transition-state theory on RPBE//r2SCAN+rVV10 run on clean (110)-oriented InP surface, reaction Bi (adatom) + P (top layer) → Bi (top layer) + P (adatom) (an adatom's exchange into the top layer), cell cross-section 1.47 nm² parallel to the surface (remark: not checked against measurements; a lower path may exist) finished: log10 of the rate coefficient for crossing the barrier, in s⁻¹, at 400 °C = 2.8, log10 of the rate coefficient for crossing the barrier, in s⁻¹, at 550 °C = 4.6, log10 of the rate coefficient for crossing the barrier, in s⁻¹, at 700 °C = 5.8
ωB97M-V/SMD//B3LYP-D4 with 12 explicit outer waters plus a DLPNO-CCSD(T) correction found without them run on [In(H2O)6]³⁺(aq) + CH5N(aq) ⇌ [In(CH5N)(H2O)5]³⁺(aq) + H2O, ligand, in any protonation state: methylamine (remark: the same calculation in ωB97M-V/SMD missed its lab check; the method's mean absolute error on like measurements is 2.3 log units) finished: log10 of the association constant at 25 °C = 5.9
DFT (r2SCAN) run on Cu at the (11-23)[1-100] symmetric tilt grain boundary in hcp Ru, substituting on the most open Ru site, one solute atom per 0.83 nm² (remark: this method missed its lab check) finished: ΔE_seg (bulk Ru substitutional reference, negative = exothermic segregation) = -0.69 eV
RPBE ΔSCF on r2SCAN+rVV10 geometries run on clean Mo(110) surface, F atom (bonded to Hf) of intact adsorbed HfF4, at a coverage of 0.89/nm² (remark: not checked against measurements) finished: F 1s binding energy shift relative to F bonded to Hf in gas-phase HfF4 (work function of the adsorbate-free surface added) = -3.35 eV